[r²SCAN on HSE06 geometries] ordered Hf0.5Zr0.5O2 in Pc, Al–Ta complex (Al_Hf–Ta_Hf), polar orthorhombic phase, Hf and Zr in alternate (001) planes, charge -1, spin 1/2, about C1 symmetry, nucleus: Ta with 7 O at 1.97 to 2.34 Å, part of the defect and with the most spin (remark: transition-metal guests' couplings missed their lab check; the orbital term is left out, and may be large; the isotropic part lacks core polarization; in a test radical the isotropic part was over 25% off the all-electron value): ¹⁸¹Ta anisotropic hyperfine parameter b (A∥ = a + 2b) = -61.1 MHz
[PBEsol on HSE06 geometries] HfO2 in Pca21, Mg on Hf's site next to Ta on Hf's site, charge 0, spin 1/2, about C1 symmetry, nucleus: Ta with 7 O at 1.86 to 2.22 Å, part of the defect, 3.49 Å from the atom with the most spin (remark: transition-metal guests' couplings missed their lab check; this charge is never the stable one; the electron may be partly the host's own; the isotropic part lacks core polarization): ¹⁸¹Ta anisotropic hyperfine parameter b (A∥ = a + 2b) = 0.11 MHz